With PET-OMATPES, in a cluster expansion on structures that the potential relaxed and DFT didn't, we obtain for cubic VCrRh6 intermetallic (space group Fm-3m) (pair: Cr V) (remark: not scaled to DFT) a share of antisites at 1000 K by a learned potential's cluster expansion, scaled to DFT of 50 % and an ordering energy by a learned potential's cluster expansion, scaled to DFT of -5 meV per atom.